Q: What does mBEEF give for neutral Pt on the Pd site (Pt_{Pd}) in MgPt4Pd4 in I4/mmm (supercell of 27 atoms)?
A: The N(E) within ~0.4 eV of E_F is 0.961 states/eV per atom.

Q: What does r²SCAN+rVV10 give for neutral Ti on the Mg site (Ti_{Mg}) in MgAg2TiSe4 in I-4 (supercell of 32 atoms)?
A: The cell spin magnetic moment is 2 μB and the maximum atom-resolved spin moment is 1.311 μB.

Q: What does r²SCAN give for Cu incorporated on the Co sublattice (Cu_{Co}) (next to 4 Co, 6 Fe and 4 Ni) in Fe3Co3Ni in P1 (1 of 12 replaced)?
A: The N(E) within ~0.4 eV of E_F is 0.615 states/eV per atom, the degree of spin polarisation around E_F is -57.03 %, the cell spin magnetic moment is 55.63 μB and the maximum atom-resolved spin moment is 2.834 μB.

Q: What does GGA-PBEsol give for ordered Hf0.5Zr1.5Pd in P4mm?
A: The N(E) within ~0.4 eV of E_F is 0.698 states/eV per atom.

Q: What does vdW-DF2 give for Bi incorporated on the Sn sublattice (Bi_{Sn}) in SrMg6Sn2 in P4/mmm (1 of 8 replaced) (remark: doubtful)?
A: The N(E) within ~0.4 eV of E_F is 0.381 states/eV per atom.

Q: What does HISS give for a (100) slab of SrNbO3 in Pnma (t_film = 11.3 Å) (remark: doubtful: it includes the strain energy of another functional's geometry)?
A: The surface energy per unit area is 1.39 J m-2.

Task: estimate the HSE result for a (100) slab of ordered AgIn0.5Ga0.5SeTe in C2 (t_film = 15.6 Å).
Answer: avg. NN distance r_NN 2.551 Å, vertical distance between the film's topmost and bottommost nuclei 16.66 Å and minimum nearest-neighbour distance 2.416 Å

Task: estimate the r²SCAN result for a neutral Os-on-I antisite (site 4 of 5) in La6OsI10 in P-1 (34-atom cell, from the pure elements).
Answer: formation energy E_f 5.24 eV

Task: estimate the r²SCAN result for Al incorporated on the W sublattice (Al_{W}) in SrWO4 in C2/c (1 of 4 replaced).
Answer: cell spin magnetic moment 3 μB and maximum atom-resolved spin moment 0.590 μB

Task: estimate the PBEsol+DMFT result for Ti3FeIr2 in P4/mmm.
Answer: largest screened d-shell local moment in the paramagnetic phase 0.295 μB, largest unscreened (instantaneous) d-shell local moment 1.714 μB and quasiparticle mass renormalization 1.194

Task: estimate the r²SCAN+D3(BJ) result for Se incorporated on the Te sublattice (Se_{Te}) (site 5 of 5) in ordered Hf0.2Ti0.8Te2 in P-3m1 (1 of 30 replaced).
Answer: unit-cell edge length a 3.817 Å, length of lattice vector c 32.76 Å, average distance from the dopant site to its 3 nearest neighbors 2.556 Å and atomic volume change ΔΩ/Ω_0 -0.600 %

Q: What does vdW-DF-C09 give for LaNiGe in P4/nmm?
A: The N(E) within ~0.4 eV of E_F is 0.841 states/eV per atom.